Calculated properties

LAK on r2SCAN geometries predicts that a Ga atom (bonded to 4 O; 3.73 Å from the defect) at an O vacancy holding one H (charge +1; as H on metal; the missing O was bonded to 3 In and 1 Ga; nearest metals In at 1.9 Å, In at 2.5 Å, In at 2.6 Å, Ga at 2.7 Å and Zn at 3.0 Å) in amorphous mixed oxide of indium, gallium and zinc in the atomic proportions 1:2:1 (remark: such values missed their lab check; a learned potential made the glass; includes a lasting rearrangement of the glass) has a ⁷¹Ga quadrupole coupling C_Q (eQV_zz/h) of 20.3 MHz.
r2SCAN-D4//ωB97X-D3(BJ) gives the dipolar dissociation (DD) channel e⁻ + GaCl(OH) → [OH]⁻ + [GaCl]⁺ + e⁻ (gas phase) (remark: not checked against measurements) a thermochemical threshold at 0 K of 10.40 eV.